r²SCAN run on tetragonal ordered TaGa1.5Al1.5 (P-4m2) finished: average volume per atom = 16 Å^3/atom
r2SCAN+rVV10 run on orthorhombic CuN4S4Cl2 (Pnma) finished: E_above_hull = 410 meV per atom, cohesive energy E_c = 3.30 eV/atom, mass density = 2.66 g/cm³
r²SCAN run on monoclinic CaLaRu2Si4 (Pm) finished: free-carrier plasma energy without interband screening = 3.11 eV, lowest principal unscreened plasma frequency = 2.05 eV, lowest bulk plasmon energy = 16.12 eV, solar absorptance α_s (opaque) = 51 %, visible transmittance T_vis at a film thickness of 10 nm = 32 %, spectral width of the indefinite-permittivity range = 0.00 eV
r²SCAN run on tetragonal Nb2GaSb3 (P-4m2) finished: theoretical E_g^SOC = 0.00 eV
r²SCAN run on rhombohedral Ni3Zn2Al2 (R-3m) finished: worst-axis resistivity scaling figure of merit ρ_0 × λ = 15.1 ×10⁻¹⁶ Ω m²
r²SCAN run on Sc2InSn3 (I41/amd) finished: shortest In–Sn distance = 2.99 angstrom, minimum Sn–Sn interatomic distance = 3.01 angstrom, shortest Sc–Sn distance = 3.02 angstrom
r²SCAN run on monoclinic ordered Zr0.5Ti0.5RhBi (Pm) finished: conduction-band density-of-states effective mass = 2.2 m₀, effective density of states in the conduction band at 300 K = 8.3e+19 cm^-3, CB1–CB2 separation = 0.00 eV, effective hole mass = 0.72 m₀, m*_DOS,h = 2.0 m₀, valence band effective density of states N_v at 300 K = 6.9e+19 cm^-3
r2SCAN+rVV10 run on orthorhombic Rb3GaBi2 (Ibam) finished: magnitude of the Bi quadrupole coupling constant = 597 MHz, highest Bi NQR frequency = 98.5 MHz
r2SCAN+rVV10 run on SrHf4Se8 (R-3m) finished: ΔE_f = -1.6 eV/atom
r²SCAN run on orthorhombic Mg8RhPd2 (Immm) finished: Drude plasma frequency = 5.36 eV, v_F,rms = 7.20 ×10⁵ m/s, λ × ρ_0 = 13.0 ×10⁻¹⁶ Ω m², lowest plasma frequency ω_p = 4.36 eV, maximum Drude plasma frequency = 5.87 eV, resistivity scaling figure of merit ρλ for the best axis = 11.2 ×10⁻¹⁶ Ω m²
r²SCAN run on trigonal Ti3NbMn8 (P3m1) finished: Ti 3d PDOS per atom integrated over occupied states = 2.9, occupied Ti 3d band center relative to the Fermi level = -1.54 eV, Nb 4d PDOS per atom integrated over occupied states = 4.5, occupied Nb 4d band center relative to the Fermi level = -2.04 eV, Mn 3d PDOS per atom integrated over occupied states = 5.7, occupied Mn 3d band center relative to the Fermi level = -2.80 eV
r²SCAN run on monoclinic ZnGa8Al2 (C2/m) finished: density of states at the Fermi level = 0.34 per eV per atom